Simulation summary

## SiI2CH3 on the silicon-terminated PtSi(011) surface, Miller index referred to axes b < a < c
rev-vdW-DF2 results
net Bader charge on the adsorbate: 0.00 e
work function change on adsorption (one adsorbate per 1.58 nm²): -0.20 eV
highest harmonic wavenumber of the adsorbate: 3035 cm-1